Calculated properties

We ran DD-PBE0 on HSE06 geometries on Fe on Hf's site in monoclinic HfO2 in P21/c (charge +2, spin 3, about C1 symmetry, nucleus: O with 1 Fe at 2.21 Å and 2 Hf at 2.22 to 2.26 Å, 2.21 Å from the atom with the most spin) (remark: a lower, rearranged state exists) and found that its ¹⁷O hyperfine coupling (Axx + Ayy + Azz)/3 is -16.2 MHz, its oxygen-17 anisotropic hyperfine constant b, defined by A∥ = a + 2b is -19.7 MHz, its eQV_zz/h at the ¹⁷O nucleus is -13.8 MHz and its atomic spin population (Voronoi partitioning) is 0.946 electrons.

We ran transition-state theory on optB88-vdW//r2SCAN+rVV10 on the reaction Ru(tmm)(CO)3 → Ru(tmm)(CO)2* + CO (Ru(tmm)(CO)3 = tricarbonyl(trimethylenemethane)ruthenium) at a full inhibitor layer of benzotriazole (bound by benzotriazole + NH2* → C6H4N3* + NH3; 3.4 per nm²), less one molecule per cell, on amorphous Si3N4 with 4.3×10¹⁴ cm⁻² NH2 and 4.3×10¹⁴ cm⁻² NH (surface cell area 1.16 nm², p = 10 Pa) (remark: not checked against measurements; an unconfirmed saddle; its edge-sharing tetrahedra may be unusually reactive; one patch of a glass that a learned potential made; the slab has a lower form; with estimated vibrations) and found that its log10 of the net rate per site in s⁻¹ at 150 °C, for this reaction in the absence of competing ones is -10.5, its log10 of the net rate per site in s⁻¹ at 250 °C, for this reaction in the absence of competing ones is -8.5 and its log10 of the net rate per site in s⁻¹ at 350 °C, for this reaction in the absence of competing ones is -7.2.

We ran rev-vdW-DF2 on the band of the Si-H stretch of SiH3 bonded to Si (one mode per cell) at the reacting site after the step SiH4(g) → SiH3* + H* (at the two atoms of one dimer (bare Si and bare Si)) on clean Si0.75Ge0.25(001)-2×1 (simulation cell of 2.4 nm²) (remark: the product may have lower forms) and found that its ⟨d⟩ of the stretching bonds is 1.497 Å.

We ran LAK on r2SCAN geometries on an O atom (bonded to 1 In and 2 Ga; 3.37 Å from the defect) at an O vacancy (charge +2; the missing O was bonded to 1 In and 2 Ga; nearest metals Ga at 2.3 Å, Ga at 2.3 Å, Ga at 2.6 Å, Ga at 2.8 Å and In at 3.1 Å) in amorphous In-Ga mixed oxide with a molar In-to-Ga ratio of 1:1 (remark: such values missed their lab check; a learned potential made the glass; the sign means little, as η is near 1) and found that its C_Q (e²qQ/h) of ¹⁷O is -3.65 MHz.